DFT results

When the etch step (*Si)2(*SiF)SiF + F2(g) → (*Si)2SiF2 + *SiF2 (F2 breaking the Si-Si dimer bond; doped with P; P in place of a subsurface Si, two bonds from the site) on Si(100)-(2×1):F with one F per dimer atom (1.18 nm² cell) is calculated with r2SCAN+rVV10 (remark: a state is metallic, and so sensitive to the k-mesh; for very heavy doping, and the dopant's effect is uncertain by about 0.1 eV), the zero-point energy correction to the reaction energy relative to the separated reactants is 0.08 eV.